Calculated properties

Crystal & Space group & Case & experiment & Method & Remark & Result \\
\hline
AlLa₃S & Pm3̄m & in the unit cell of La₃ScS & - & M06-SX & - & calculated band gap 0.00 eV \\
Y3Ir2Cu & P4/mmm & - & - & MACE-MPA-0 (machine-learned potential) & without LO-TO splitting & top optical phonon 180 cm⁻¹ \\
Cu₂HgO₃ & R3̄m & - & - & mBEEF & doubtful: it includes the strain energy of another functional's geometry & energy of formation -0.44 eV per atom \\
Al₂Ru & I4/mmm & -1.5% uniaxial strain parallel to [110] & unstrained Al2Ru (Fddd): density = 6.206 g/cm³ (X-ray) & r2SCAN & - & lattice constant a 3.102 Å; lattice constant c 8.491 Å; density 6.305 g/cm³; mean distance to the nearest neighbour 2.558 Å; shortest distance from Ru to its first shell of neighbours 2.558 Å; longest distance from Ru to its first shell of neighbours 3.102 Å \\
Al₂BaCaIn₂Te₈ & P422 & -2% biaxial strain parallel to (001) & - & rev-vdW-DF2 & - & calculated smallest direct gap 0.904 eV \\
AlB₈Mg₃ & P6/mmm & - & - & PBEsol & - & bulk modulus 164 GPa \\
RaSrBr4 & R-3m & +2% biaxial strain in the (0001) plane & - & r2SCAN & - & lattice constant a 5.543 Å; lattice constant c 25.77 Å; density 4.601 g/cm³; mean distance to the nearest neighbour 3.238 Å; shortest distance from Br to its first shell of neighbours 3.127 Å; longest distance from Br to its first shell of neighbours 3.900 Å \\
CuHfSc₂ & P4/mmm & +1% uniaxial strain parallel to [001] & - & BEEF-vdW & without LO-TO splitting & top optical phonon 178 cm⁻¹ \\
As₆Ga₅In & P31m & - & - & MACE-MPA-0 (machine-learned potential) & without LO-TO splitting & top optical phonon 247 cm⁻¹ \\
F₈LaLi₅ & I4̄m2 & - & - & HSE06 & - & calculated smallest direct gap 9.632 eV \\
CaF2-type CoSi₂ & - & (001) plane strained biaxially by +2%, remaining dimensions unchanged & - & LAK & - & density of states within about 0.2 eV of the Fermi level 0.346 states/eV per atom; mean Fermi velocity 7.427 10⁵ m/s; energy relative to the unstrained cell 11.34 meV/atom; mean in-plane stress, positive in tension 7.185 GPa \\
AgO₃Te & P2₁/m & - & - & HSE06 & - & energy of formation -0.68 eV per atom \\